Calculated properties

When trigonal FeAcO₆I [P312, trigonal] is calculated with MGGAC (remark: doubtful: so small a gap may close between the k-points), the computed E_gap is 0.07 eV.

We ran B1WC on SnGe4Si7 [P3m1] (+1.5% biaxial strain in the (0001) plane) and found that its computed E_gap is 0.67 eV.

We ran vdW-DF2 on tetragonal LaZn₂Si₂ [P4/mmm, tetragonal] (at the lattice parameters of Mg₂LaSi₂) and found that its computed E_gap is 0.00 eV.

When tetragonal PdCa₂H₄ [I4/mmm, tetragonal] is calculated with rSCAN, the computed E_gap is 0.46 eV.

We ran SCAN on Ti4SnS10 [C2/m] and found that its computed E_gap is 0.42 eV.

We ran PBEsol on monoclinic BiTeS [C2/m, monoclinic] ((001) plane strained biaxially by +1%) and found that its computed E_gap is 0.00 eV.

When tetragonal ZnBaAsF [P4/nmm, tetragonal] is calculated with HSEsol, the computed E_gap is 0.98 eV.

We ran HSEsol on trigonal Ta₃TiC₂Pb₂ [P3m1, trigonal] (at the lattice parameters of Ta₃TiC₂Ge₂) and found that its computed E_gap is 0.00 eV.

When tetragonal TiMgN₂ [I4₁/amd, tetragonal] is calculated with HSE06, the computed E_gap is 0.76 eV.

When orthorhombic CaH₂ is calculated with HSE06, the computed E_gap is 4.06 eV.

We ran HISS on triclinic C₁₂H₄N₂Se₂ [P1̄, triclinic] and found that its computed E_gap is 1.16 eV.

We ran SCAN on orthorhombic MoVTi₂S₈ [Pmm2, orthorhombic] and found that its computed E_gap is 0.00 eV.